Co2Ge5Li3Ni3ScTi4 [C2] by r2SCAN+rVV10 -> net magnetic moment μ 0.00 μB/atom
IrO9P3 [Cc] by DFT-HSE06 -> net magnetic moment μ 0.00 μB/atom
AlB2MoW [Cmcm] by DFT-r2SCAN -> net magnetic moment μ 0.00 μB/atom
Be2Ge3O8 [P21/c] by DFT-r2SCAN -> net magnetic moment μ 0.00 μB/atom
Mg7NiO8 [P4/mmm] by r2SCAN+U -> net magnetic moment μ 0.00 μB/atom
Rh4SbSc3Te3Ti [P-42m] by DFT-r2SCAN -> net magnetic moment μ 0.00 μB/atom
Ga4PSb3 [I-42m] by DFT-r2SCAN -> net magnetic moment μ 0.00 μB/atom
Ag2Zn3ThTe2O12 [I41/acd] by DFT-r2SCAN -> net magnetic moment μ 0.00 μB/atom
Br2NbO2Tl [Amm2] by r2SCAN+rVV10 -> net magnetic moment μ 0.00 μB/atom
B2Cs3O6Sc [P2_1/c] by DFT-r2SCAN -> net magnetic moment μ 0.00 μB/atom
OsSc [Pm-3m] by DFT-r2SCAN -> net magnetic moment μ 0.00 μB/atom
O7Sr2Ta2 [Fd-3m] by PBE0 -> net magnetic moment μ 0.00 μB/atom